Formula	Symmetry	Case	Theory	Remark	Substitution energy [eV]
W$_{3}$MoS$_{8}$	Pmm2	Nb$_{W}$ center (site 2 of 3), 1-in-6 replacement	PBEsol	doubtful: it includes the strain energy of another functional's geometry	-0.61
Mo$_{2}$SSe$_{3}$	P3m1	As$_{Se}$ center (site 2 of 3), 1-in-12 replacement	rev-vdW-DF2	-	1.33
Cd2SeSO8	Pm	Ag substituting for Cd (site 2 of 2), 1 in 4	PBEsol	doubtful: it includes the strain energy of another functional's geometry	2.99
defect chalcopyrite zinc thiogallate	I$\bar{4}$	Sb$_{Zn}$ center, 1-in-5 replacement	LDA	doubtful: it includes the strain energy of another functional's geometry	3.70
lithium hexafluoroarsenate	R$\bar{3}$	Sb$_{As}$ center, 1-in-4 replacement	SCAN	doubtful: it includes the strain energy of another functional's geometry	-1.23
Mg$_{4}$SnSiO$_{8}$	F$\bar{4}$3m	Ga$_{Mg}$ center, 1-in-8 replacement	AM05	doubtful: it includes the strain energy of another functional's geometry	3.47
SnSi$_{4}$C$_{5}$	R3m	B$_{C}$ center (site 4 of 5), 1-in-15 replacement	PBE	-	1.50
zinc-blende GaSb	F-43m	Mg substituting for Ga, 1 in 16	PBE	doubtful	0.16
GeC$_{7}$	P$\bar{4}$3m	B$_{Ge}$ center, 1-in-8 replacement	PET-OMat-S+D3(BJ) (machine-learned potential)	-	-4.21
CsKAgScCl6	F-43m	Hg substituting for Ag, 1 in 4	MACE-MPA-0+D3(BJ) (machine-learned potential)	-	0.72
In$_{2}$GaP$_{3}$	P3m1	Zn$_{In}$ center (site 2 of 2), 1-in-8 replacement	PET-OMat-S (machine-learned potential)	-	0.28
In2Al2AsSb3	R3m	Cd substituting for In (site 1 of 2), 1 in 8	r2SCAN	doubtful: it includes the strain energy of another functional's geometry	0.53
HfTi$_{3}$C$_{2}$N$_{2}$	Pm	substitutional vanadium impurity at the Ti site (site 3 of 3), 1-in-12 replacement	PET-OMat-S (machine-learned potential)	-	1.25
MgSb2O6	P42/mnm	N substituting for O (site 1 of 2), 1 in 24	r2SCAN	-	4.65
NbW$_{2}$CrP$_{2}$	P4mm	Hf$_{Nb}$ center, 1-in-4 replacement	r2SCAN	doubtful: it includes the strain energy of another functional's geometry	-0.04
Si3C2Ge	P3m1	Bi substituting for Ge, 1 in 4	PBE	doubtful: it includes the strain energy of another functional's geometry	2.26
GaAlO$_{3}$	R3c	Si$_{Ga}$ center, 1-in-8 replacement	LAK	doubtful: it includes the strain energy of another functional's geometry	1.95
GeSiC$_{2}$	P$\bar{4}$m2	In$_{Ge}$ center, 1-in-8 replacement	LDA	-	2.97
SrTiGeO$_{5}$	P2$_{1}$/c	Ga$_{Ge}$ center, 1-in-4 replacement	RPBE	doubtful: it includes the strain energy of another functional's geometry	1.59
CdI2-type hafnium disulfide	-	Cl$_{S}$ center, -3% biaxial strain in the (0001) plane, 1/18 doping	LAK	doubtful: it includes the strain energy of another functional's geometry	-0.22
CuO	P42/mmc	Li substituting for Cu, 1 in 16	PBE	-	-2.13
Ga$_{2}$Al$_{3}$P$_{4}$As	Cm	Zn$_{Al}$ center (site 2 of 3), 1-in-9 replacement	PBEsol	-	1.34
nickel monoaluminide	R$\bar{3}$m	Li$_{Ni}$ center, 1-in-16 replacement	SevenNet-l3i5 (machine-learned potential)	-	0.76
Li$_{3}$PSeS$_{3}$	Cm	Br$_{Se}$ center, 1-in-8 replacement	LDA	-	-0.24
TaWSe$_{4}$	P$\bar{3}$m1	As$_{Se}$ center (site 4 of 4), 1-in-24 replacement	r2SCAN+rVV10	doubtful: it includes the strain energy of another functional's geometry	1.76
Ti$_{8}$C$_{5}$	R$\bar{3}$m	B$_{C}$ center (site 2 of 3), 1-in-10 replacement	SevenNet-l3i5 (machine-learned potential)	-	1.22
hexagonal nickel antimonide	-	Sn$_{Sb}$ center, 1-in-16 replacement	r2SCAN	-	-0.09
2H-AgInO2	P63/mmc	Ge substituting for In, 1 in 8	PBE	-	0.40
trigonal VWS2Se2	P3m1, no. 156	P_{S} (next to 3 W), 1 in 8	PET-OMat-S (machine-learned potential)	doubtful: it includes the strain energy of another functional's geometry	1.44
Hf$_{2}$AuCuSi$_{4}$	P$\bar{4}$m2	Mn$_{Cu}$ center, 1-in-4 replacement	PBEsol	doubtful	0.64
TaNbAl6	C2/m	Fe substituting for Al (next to 8 Al, 2 Nb and 2 Ta), 1 in 18	SevenNet-l3i5 (machine-learned potential)	-	1.11
TaNb$_{3}$AsP$_{3}$	Cm	O$_{P}$ center (site 3 of 3), 1-in-9 replacement	r2SCAN+D3(BJ)-ATM	doubtful: it includes the strain energy of another functional's geometry	-0.24